Computed values

When a (101̄0) slab of francium tin arsenide (FrSnAs) in P6₃mc (thickness t = 3.7 Å) is calculated with r²SCAN, the mean NN distance is 2.931 Å, the slab thickness d between the centres of the outermost atoms is 3.205 Å and the shortest nearest-neighbor distance is 2.631 Å.
We ran r²SCAN on a Fe atom occupying a Co lattice site in zirconium cobalt germanide (Zr₃Co₄Ge₄) in C2/m (substitution level 1/12) and found that its density of states N(E) averaged over approximately EF ± 0.4 eV is 0.551 states/eV per atom, its spin polarization near the Fermi level is -27.58 %, its total spin moment per cell is 12.41 μ_B and its maximum site-projected spin moment is 2.668 μ_B.